Computed values

compound	symmetry	system	theory	result	observed
wurtzite AlN	P6₃mc	biaxially strained by +3% in the (0001) plane	r²SCAN	directionally averaged hole effective mass (harmonic mean) 0.658 m0; total energy per atom referenced to zero strain 26.46 meV per atom; average in-plane stress (tensile positive) 13.06 GPa	-
3C-SiC	-	-	PBE+D3(BJ)	directionally averaged hole effective mass (harmonic mean) 0.505 m0	hole mass = 0.45 m_e (3C)